DFT results

r²SCAN-L run on Nb₂Ga in P6̄2m, fixed Nb₂Si cell finished: density of states within about 0.2 eV of the Fermi energy = 0.628 states/eV per atom
DFT-PBEsol run on HfRhPt in Imm2, fixed TaRhPt cell finished: density of states within about 0.2 eV of the Fermi energy = 0.830 states/eV per atom, mean magnitude of the group velocity on the Fermi surface = 3.493 10⁵ m/s, direction-averaged ωp = 4.969 eV, (ρλ)_avg over directions = 10.30 10⁻¹⁶ Ω m²
DFT-HSE06 run on RuRhPtAl3 in Amm2, -3% biaxial strain in the (001) plane finished: density of states within about 0.2 eV of the Fermi energy = 0.153 states/eV per atom, energy difference ΔE with respect to the unstrained lattice = 33.40 meV atom⁻¹, mean in-plane stress σ∥ (positive = tensile) = -13.87 GPa
HSE03 run on La₂InN in P6₃/mmc finished: density of states within about 0.2 eV of the Fermi energy = 1.003 states/eV per atom